Calculated properties

At the DFT-PBEsol level, zinc-blende InP (F-43m) (+2% biaxial strain in the (001) plane) shows a strain energy Es of 5.011 meV/atom and an average of the two in-plane principal stresses (tension taken as positive) of 1.691 GPa.
At the rigid-ion Morse (force field) level, strontium titanium trioxide (P6_3/mmc) (+3.6% biaxial (0001) strain at constant perpendicular cell length) shows a strain energy Es of 32.16 meV/atom and an average of the two in-plane principal stresses (tension taken as positive) of 10.44 GPa.
According to DFT-PBE, Ga5As3Sb2 (R3m) (biaxial ε∥ = -1%, (0001) plane) has a strain energy Es of 2.173 meV/atom and an average of the two in-plane principal stresses (tension taken as positive) of -1.259 GPa.
At the PET-OMat-S (machine-learned potential) level, CsCl-type SiRu (Pm-3m) (+1.6% biaxial strain in the (001) plane) shows a strain energy Es of 10.79 meV/atom and an average of the two in-plane principal stresses (tension taken as positive) of 8.373 GPa.
At the PET-MAD-S 1.6 (machine-learned potential) level, tetragonal perovskite lead(II) titanate (biaxial ε∥ = -1%, (001) plane) shows a strain energy Es of 0.893 meV/atom and an average of the two in-plane principal stresses (tension taken as positive) of -0.999 GPa.
According to PET-MAD-S 1.6 (machine-learned potential), Mg5HgSTe2Se3 (Cm) (biaxial ε∥ = -1.2%, (100) plane) has a strain energy Es of 1.527 meV/atom and an average of the two in-plane principal stresses (tension taken as positive) of -0.727 GPa.
According to DFT-PBEsol, Ti2MoPtSi4 (Pm) (+2% biaxial strain in the (001) plane) has a strain energy Es of 1.026 meV/atom and an average of the two in-plane principal stresses (tension taken as positive) of 0.521 GPa.
At the PBE+D3(BJ) level, WMo3S8 (Pmm2) (applied [100]–[010] shear of +3.6%) shows a strain energy Es of 1.400 meV/atom and a τ_shear of 0.686 GPa.
At the DFT-r2SCAN level, Cu3AsS4 (Pmn21) (+0.8% biaxial strain in the (001) plane) shows a strain energy Es of 1.028 meV/atom and an average of the two in-plane principal stresses (tension taken as positive) of 1.301 GPa.
According to DFT-PBE, indium gallium zinc oxide (R3m) (+1.6% [11-20] uniaxial strain) has a strain energy Es of 1.328 meV/atom and a uniaxial tensile stress (negative in compression) of 2.272 GPa.
At the DFT-PBEsol level, Pb6SnS7 (R-3) (-2% uniaxial strain along [11-20]) shows a strain energy Es of 1.420 meV/atom and a uniaxial tensile stress (negative in compression) of -1.033 GPa.
At the PET-MAD-S 1.6+D3(BJ) (machine-learned potential) level, Cd2SeTe (R3m) (+2% biaxial strain in the (0001) plane, other dimensions held) shows a strain energy Es of 7.362 meV/atom and an average of the two in-plane principal stresses (tension taken as positive) of 1.791 GPa.
According to DFT-PBE, HgZnSeTe (R3m) (-3% strain along [0001], no Poisson relaxation) has a strain energy Es of 6.956 meV/atom and a uniaxial tensile stress (negative in compression) of -2.459 GPa.
According to MACE-MPA-0+D3(BJ) (machine-learned potential), Cs2SrV4O12 (P4/mmm) (+1.5% uniaxial strain along [001]) has a strain energy Es of 0.813 meV/atom and a uniaxial tensile stress (negative in compression) of 0.890 GPa.
According to DFT (LDA), boron nitride (P-6m2) (biaxial ε∥ = +3%, (0001) plane) has a strain energy Es of 50.81 meV/atom and an average of the two in-plane principal stresses (tension taken as positive) of 30.25 GPa.
At the DFT-PBEsol level, GaAlN2 (R3m) (+3% biaxial (11-20) strain at constant perpendicular cell length) shows a strain energy Es of 27.79 meV/atom and an average of the two in-plane principal stresses (tension taken as positive) of 12.77 GPa.
According to PBE+D3(BJ), Al4Te2SeS (P3m1) (+1.6% biaxial (0001) strain at constant perpendicular cell length) has a strain energy Es of 4.225 meV/atom and an average of the two in-plane principal stresses (tension taken as positive) of 1.592 GPa.
At the DFT-PBEsol level, IrAgCuAl9 (P4mm) (biaxial ε∥ = +1.5%, (001) plane) (remark: doubtful) shows a strain energy Es of 3.353 meV/atom.
At the rev-vdW-DF2 level, SnF2 (P41212) (+2% biaxial strain in the (110) plane, other dimensions held) (remark: doubtful: it includes the strain energy of another functional's geometry) shows a strain energy Es of 7.880 meV/atom.
At the PET-OMat-S (machine-learned potential) level, TiWO5 (Amm2) (biaxial ε∥ = +3.6%, (001) plane) shows a strain energy Es of 48.89 meV/atom and an average of the two in-plane principal stresses (tension taken as positive) of 15.08 GPa.
According to EAM (force field), PdAuAg6 (P4/mmm) (-3% [001] uniaxial strain) has a strain energy Es of 2.510 meV/atom and a uniaxial tensile stress (negative in compression) of -1.559 GPa.
At the GFN1-xTB (tight binding) level, zinc-blende GaP (F-43m) (+2% uniaxial strain along [110]) shows a strain energy Es of 2.781 meV/atom and a uniaxial tensile stress (negative in compression) of 1.954 GPa.
According to DFT-PBEsol, HgZnSSe (R3m) (+3% biaxial (0001) strain at constant perpendicular cell length) has a strain energy Es of 15.42 meV/atom and an average of the two in-plane principal stresses (tension taken as positive) of 3.351 GPa.
According to DFT-PBE, WVS2Te2 (P3m1) (+3% biaxial strain in the (0001) plane) (remark: doubtful: it includes the strain energy of another functional's geometry) has a strain energy Es of -8.959 meV/atom.
According to MACE-MPA-0 (machine-learned potential), CoCu (P6_3/mmc) (biaxial ε∥ = +0.5%, (0001) plane) has a strain energy Es of 0.748 meV/atom and an average of the two in-plane principal stresses (tension taken as positive) of 2.067 GPa.
According to SevenNet-l3i5 (machine-learned potential), a sheet of In2ClBr (biaxial in-plane strain ε = +1%) has a strain energy Es of 0.581 meV/atom and a mean in-plane 2D stress (positive = tensile) of 0.172 N/m.
At the GFN1-xTB (tight binding) level, InAlP2 (P3m1) (+1% biaxial strain in the (0001) plane, other dimensions held) shows a strain energy Es of 2.159 meV/atom and an average of the two in-plane principal stresses (tension taken as positive) of 1.488 GPa.
According to PET-MAD-S 1.6 (machine-learned potential), Zn2SeTe (P3m1) (-1.5% biaxial (11-20) strain at constant perpendicular cell length) has a strain energy Es of 4.698 meV/atom and an average of the two in-plane principal stresses (tension taken as positive) of -2.033 GPa.
At the DFT-r2SCAN level, NaHF2 (R-3m) (-3.6% uniaxial strain along [0001]) shows a strain energy Es of 3.546 meV/atom and a uniaxial tensile stress (negative in compression) of -2.769 GPa.
According to SevenNet-l3i5 (machine-learned potential), PtPdNi2 (C2/m) (+1% [100] uniaxial strain) has a strain energy Es of 0.902 meV/atom and a uniaxial tensile stress (negative in compression) of 2.123 GPa.
According to MACE-MPA-0 (machine-learned potential), CoPd (Cmmm) (-1% uniaxial strain along [001]) has a strain energy Es of 0.440 meV/atom and a uniaxial tensile stress (negative in compression) of -1.058 GPa.
According to DFT-PBE, α-Al2S3 (P61) (-1% biaxial strain in the (0001) plane) has a strain energy Es of 0.817 meV/atom and an average of the two in-plane principal stresses (tension taken as positive) of -0.614 GPa.